compound  space group  case  functional  remark  result
Sr3Fe2O4Br2  I4/mmm  on the lattice of Sr3Fe2O4Cl2  PET-OMat-S (machine-learned potential)  -  shear modulus (Hill average) 42.10 GPa; Young's modulus (Hill average) 106.9 GPa; elastic constant C11 158.5 GPa; elastic constant C12 93.72 GPa; elastic constant C13 38.04 GPa; elastic constant C33 91.52 GPa
LiAlSe2 (lithium aluminum selenide)  I-42d  -  SevenNet-0 (machine-learned potential)  -  shear modulus (Hill average) 18.47 GPa; Young's modulus (Hill average) 47.15 GPa; elastic constant C11 50.94 GPa; elastic constant C12 21.89 GPa; elastic constant C13 29.54 GPa; elastic constant C33 53.70 GPa
BaNiPb3  I4mm  on the lattice of BaPdPb3  PET-OMat-S (machine-learned potential)  -  shear modulus (Hill average) 15.39 GPa; Young's modulus (Hill average) 40.12 GPa; elastic constant C11 55.40 GPa; elastic constant C12 29.99 GPa; elastic constant C13 20.83 GPa; elastic constant C33 53.44 GPa
ordered MnSe0.2Te0.8  I-4m2  -  r2SCAN  not the ground state  shear modulus (Hill average) 12.87 GPa; Young's modulus (Hill average) 35.24 GPa; elastic constant C11 65.94 GPa; elastic constant C12 30.00 GPa; elastic constant C13 39.62 GPa; elastic constant C33 54.00 GPa
ordered BiSb2O4Br0.5Cl0.5  I4/mmm  on the lattice of In2Sb4O8BrCl  SevenNet-l3i5 (machine-learned potential)  -  shear modulus (Hill average) 34.07 GPa; Young's modulus (Hill average) 89.96 GPa; elastic constant C11 199.8 GPa; elastic constant C12 57.40 GPa; elastic constant C13 46.51 GPa; elastic constant C33 98.08 GPa
AuInBa6  I4/mmm  -  PET-MAD-S 1.6 (machine-learned potential)  -  shear modulus (Hill average) 6.35 GPa; Young's modulus (Hill average) 16.29 GPa; elastic constant C11 18.25 GPa; elastic constant C12 10.85 GPa; elastic constant C13 9.65 GPa; elastic constant C33 16.05 GPa
AuCd2SnBi  P3m1  -  MACE-MPA-0 (machine-learned potential)  -  shear modulus (Hill average) 6.85 GPa; Young's modulus (Hill average) 19.52 GPa; elastic constant C11 48.04 GPa; elastic constant C12 39.65 GPa; elastic constant C13 39.51 GPa; elastic constant C33 53.92 GPa
Al4B2As5Sb  P3m1  -  PBEsol  -  shear modulus (Hill average) 41.86 GPa; Young's modulus (Hill average) 106.3 GPa; elastic constant C11 131.9 GPa; elastic constant C12 43.55 GPa; elastic constant C13 41.50 GPa; elastic constant C33 181.9 GPa
ordered Hf0.25Zr0.25Ti0.5Si2  Pm  -  SevenNet-l3i5 (machine-learned potential)  -  shear modulus (Hill average) 72.35 GPa; Young's modulus (Hill average) 183.5 GPa; Poisson's ratio (Hill average) 0.268; longitudinal speed of sound in a polycrystal 6.583 km/s; transverse speed of sound in a polycrystal 3.706 km/s; elastic Debye temperature 492.3 K
Hf5Pt3  P-4m2  -  PET-MAD-S 1.6 (machine-learned potential)  -  shear modulus (Hill average) 42.06 GPa; Young's modulus (Hill average) 115.6 GPa; elastic constant C11 230.5 GPa; elastic constant C12 89.73 GPa; elastic constant C13 112.8 GPa; elastic constant C33 301.2 GPa
ordered Cs0.5K0.5GeBi  P3m1  -  PET-OMat-S (machine-learned potential)  -  shear modulus (Hill average) 10.10 GPa; Young's modulus (Hill average) 25.76 GPa; elastic constant C11 31.50 GPa; elastic constant C12 12.07 GPa; elastic constant C13 13.41 GPa; elastic constant C33 31.38 GPa
K2TeO2F4  I4/m  on the lattice of Rb2TeO2F4  r2SCAN  -  shear modulus (Hill average) 6.93 GPa; Young's modulus (Hill average) 16.35 GPa; elastic constant C11 13.23 GPa; elastic constant C12 2.47 GPa; elastic constant C13 5.96 GPa
Zn2BaSi  R3m  -  MACE-MPA-0 (machine-learned potential)  -  shear modulus (Hill average) 22.86 GPa; Young's modulus (Hill average) 57.86 GPa; elastic constant C11 77.72 GPa; elastic constant C12 30.40 GPa; elastic constant C13 24.31 GPa; elastic constant C33 60.43 GPa
Ag5SbSe4  C2/m  -  PET-MAD-S 1.6 (machine-learned potential)  -  shear modulus (Hill average) 12.55 GPa; Young's modulus (Hill average) 35.07 GPa; Poisson's ratio (Hill average) 0.397; longitudinal speed of sound in a polycrystal 3.182 km/s; transverse speed of sound in a polycrystal 1.316 km/s; elastic Debye temperature 157.3 K
TiLi2K2Se4  C222  -  SevenNet-l3i5+D3(BJ) (machine-learned potential)  -  shear modulus (Hill average) 9.38 GPa; Young's modulus (Hill average) 24.44 GPa; Poisson's ratio (Hill average) 0.303; longitudinal speed of sound in a polycrystal 3.162 km/s; transverse speed of sound in a polycrystal 1.680 km/s; elastic Debye temperature 190.4 K
Pd2Pb  P63/mmc  -  PET-OMat-S (machine-learned potential)  -  shear modulus (Hill average) 13.30 GPa; Young's modulus (Hill average) 38.38 GPa; elastic constant C11 141.7 GPa; elastic constant C12 123.5 GPa; elastic constant C13 73.10 GPa; elastic constant C33 181.8 GPa
Na2MgSnS4  I-42m  -  PET-MAD-S 1.6+D3(BJ) (machine-learned potential)  -  shear modulus (Hill average) 15.56 GPa; Young's modulus (Hill average) 40.73 GPa; elastic constant C11 50.72 GPa; elastic constant C12 29.90 GPa; elastic constant C13 11.72 GPa; elastic constant C33 121.7 GPa
B6PN3Sb2  P3m1  -  PET-OMat-S (machine-learned potential)  -  shear modulus (Hill average) 46.22 GPa; Young's modulus (Hill average) 123.5 GPa; elastic constant C11 196.4 GPa; elastic constant C12 121.1 GPa; elastic constant C13 65.77 GPa; elastic constant C33 236.2 GPa
NbY6Se12  R-3  -  MACE-MPA-0 (machine-learned potential)  -  shear modulus (Hill average) 12.78 GPa; Young's modulus (Hill average) 34.86 GPa; elastic constant C11 58.63 GPa; elastic constant C12 39.67 GPa; elastic constant C13 30.26 GPa; elastic constant C33 65.60 GPa
ordered CaAl1.5Ga0.5Se4  Pm  -  MACE-MPA-0 (machine-learned potential)  -  shear modulus (Hill average) 13.57 GPa; Young's modulus (Hill average) 36.03 GPa; Poisson's ratio (Hill average) 0.328; longitudinal speed of sound in a polycrystal 3.682 km/s; transverse speed of sound in a polycrystal 1.863 km/s; elastic Debye temperature 209.4 K
Ni2FeTa  I4/mmm  -  PET-OMat-S (machine-learned potential)  -  shear modulus (Hill average) 88.41 GPa; Young's modulus (Hill average) 226.0 GPa; energy relative to the Amm2 structure 20.45 meV/atom; Poisson's ratio (Hill average) 0.278; longitudinal speed of sound in a polycrystal 4.947 km/s; transverse speed of sound in a polycrystal 2.741 km/s
Ti2ScAs  Cmcm  -  MACE-MPA-0 (machine-learned potential)  -  shear modulus (Hill average) 55.82 GPa; Young's modulus (Hill average) 144.2 GPa; Poisson's ratio (Hill average) 0.291; longitudinal speed of sound in a polycrystal 6.142 km/s; transverse speed of sound in a polycrystal 3.332 km/s; elastic Debye temperature 423.9 K
ordered GaP0.875Sb0.125  I-42m  -  PET-OMat-S (machine-learned potential)  -  shear modulus (Hill average) 45.64 GPa; Young's modulus (Hill average) 112.2 GPa; elastic constant C11 112.6 GPa; elastic constant C12 47.67 GPa; elastic constant C13 47.58 GPa; elastic constant C33 111.5 GPa
In4B2P3As3  P3m1  -  PET-OMAD-S (machine-learned potential)  -  shear modulus (Hill average) 21.69 GPa; Young's modulus (Hill average) 58.90 GPa; elastic constant C11 89.45 GPa; elastic constant C12 52.68 GPa; elastic constant C13 47.50 GPa; elastic constant C33 164.8 GPa